1. (101)-oriented α-cristobalite SiO2 with 4.9 single surface silanol groups per square nanometer, etch step (*CH2)SiF(CH3)2 + HCl(g) → *CH3 + SiClF(CH3)2(g) (HCl breaking the last Si-C back bond), 1.63 nm² surface cell: transition-state theory on HSE06-D3(BJ)//r2SCAN+rVV10 with a ωB97M-V cluster correction (remark: r2SCAN+rVV10 missed its lab check on barriers) log10 of the reaction rate per free site in s⁻¹ from the gas phase at 1 Torr and 25 °C -24.0, log10 of the reaction rate per free site in s⁻¹ from the gas phase at 1 Torr and 250 °C -12.7, log10 of the reaction rate per free site in s⁻¹ from the gas phase at 1 Torr and 600 °C -6.6, log10 k (k in s⁻¹, reaction from the adsorbed state, 25 °C) -20.3, log10 k (k in s⁻¹, reaction from the adsorbed state, 250 °C) -6.4, log10 k (k in s⁻¹, reaction from the adsorbed state, 600 °C) 1.0